Computed values

transition-state theory on rev-vdW-DF2//r2SCAN+rVV10 predicts that (1,3-cyclohexadiene)(methylcyclopentadienyl)iridium adsorbed on a full inhibitor layer of (dimethylamino)trimethylsilane (bound by SiMe3(NMe2) + H* → SiC3H9* + C2H7N; 2.8 per nm²), less one molecule per cell, on amorphous SiO₂ film surface with an areal OH density of 4.1/nm² (in-plane cell area 1.45 nm²) (remark: not checked against measurements; one patch of a glass that a learned potential made; the slab has a lower form; with estimated vibrations) has a log10 of the rate constant of molecular desorption in s⁻¹ (150 °C) of 12.1. HSE06-D3(BJ)//r2SCAN+rVV10 gives the reaction O-H* + HfCl4 → O-HfCl3* + HCl at a full inhibitor layer of pivalic acid (bound by tBuCOOH + OH* → C5H9O2* + H2O; 3.3 per nm²), less one molecule per cell, on amorphous HfO2 with 6.7 OH per nm² (1.19 nm² cell) (remark: not checked against measurements; one patch of a glass that a learned potential made) a reaction energy (from the separated reactants to the separated products) of -0.93 eV. RPBE//r2SCAN+rVV10 predicts that the reaction Hf(OtBu)4 → C16H35HfO4* + H* (by C-H scission, on the surface's metal atoms; Hf(OtBu)4 = tetrakis(tert-butoxo)hafnium) on Ru(0001)-(2×2)-O (0.25 ML, hcp sites) (in-plane cell area 1.76 nm²) (remark: r2SCAN+rVV10 missed its lab check on barriers) has a transition-state energy (relative to the separated reactants) of 3.58 eV. transition-state theory on optB88-vdW//r2SCAN+rVV10 predicts that HfCl4 adsorbed on a full inhibitor layer of 3-hexyne (bound by hexyne + H* → C6H11*; 3.1 per nm²), less one molecule per cell, on TiN(111) ending in a complete oxygen layer at the would-be nitrogen sites, with every third O atom bonded to H (surface cell area 1.62 nm², p = 10 Pa) (remark: not checked against measurements; with estimated vibrations) has a log10 of the equilibrium fractional coverage by the intact molecule, ignoring reactions (250 °C) of -6.8. optB88-vdW//r2SCAN+rVV10 predicts that the reaction MoCl5 → MoCl4* + Cl* at a full inhibitor layer of pinacolborane (bound by HBpin → BC6H12O2* + ½ H2; 2.7 per nm²) on clean tungsten (110) surface (in-plane cell area 1.48 nm²) (remark: not checked against measurements; the inhibitors move aside, over an unknown barrier) has a reaction energy (from the separated reactants to the adsorbed products) of -3.41 eV. transition-state theory on rev-vdW-DF2//r2SCAN+rVV10 gives the reaction [C6H6N]* + Ru(EtCp)2 → EtCp* + [C6H6N]Ru(EtCp) (Ru(EtCp)2 = bis(ethylcyclopentadienyl)ruthenium) at a full inhibitor layer of aniline (bound by aniline + OH* → C6H6N* + H2O; 2.7 per nm²) on amorphous MoO₃ with an OH density of 4.1 nm⁻², as a model of native Mo oxide (surface cell area 1.46 nm², p = 10 Pa) (remark: not checked against measurements; a structure isn't fully relaxed; from a constrained structure, not a true saddle; one patch of a glass that a learned potential made; with estimated vibrations) a log10 of the rate constant of the reaction from the adsorbed state in s⁻¹ (250 °C) of -8.5. r2SCAN+rVV10 gives HfCl4 adsorbed on a full inhibitor layer of thiophene (bound by thiophene → C4H3S* + ½ H2; 4.7 per nm²), less one molecule per cell, on clean copper (111) surface (in-plane cell area 1.48 nm²) (remark: the inhibitors move aside, over an unknown barrier) a shortest distance from the molecule's Hf to an inhibitor's C of 2.53 Å, a shortest distance from the molecule's Hf to an inhibitor's S of 2.69 Å, a height of the precursor's Hf above the undisturbed layer's top heavy atom of -0.4 Å and a net Bader charge of the adsorbed molecule of -0.26 e. transition-state theory on optB88-vdW//r2SCAN+rVV10 (no better than guessing on published processes) gives the initial uptake of bis(2,4-dimethylpentadienyl)ruthenium with no inhibitor on Pt(111) (clean) vs. a-SiO₂ (4.1 OH nm⁻²) (under 10 Pa of precursor) (remark: r2SCAN+rVV10 missed its lab check on sticking probabilities; first steps on ideal surfaces, not a film's selectivity; one patch of a glass that a learned potential made; the limits are for a further step that takes 1 s or no time; the slab has a lower form; this approach missed its lab check on selectivity; uptake on Pt(111) may be too high; uptake on SiO2 is rough) a lower limit of log10 of the uptake rate on Pt(111) over that on SiO2 (150 °C) of 0.0 and a upper limit of log10 of the uptake rate on Pt(111) over that on SiO2 (150 °C) of 6.0. transition-state theory on HSE06-D3(BJ)//r2SCAN+rVV10 predicts that HfCl4 adsorbed on a full inhibitor layer of butanethiol (bound by BuSH + NH2* → C4H9S* + NH3; 3.4 per nm²), less one molecule per cell, on NH₂- and H-passivated Si(100)-(2×1) with one of each on every dimer and the NH₂ groups lined up on a single side of the row (in-plane cell area 1.18 nm²) (remark: not checked against measurements; with estimated vibrations) has a Arrhenius activation energy of molecular desorption (250 °C) of 1.61 eV, a log10 of the rate constant of molecular desorption in s⁻¹ (150 °C) of -0.9, a log10 of the rate constant of molecular desorption in s⁻¹ (250 °C) of 2.7 and a log10 of the rate constant of molecular desorption in s⁻¹ (350 °C) of 5.2.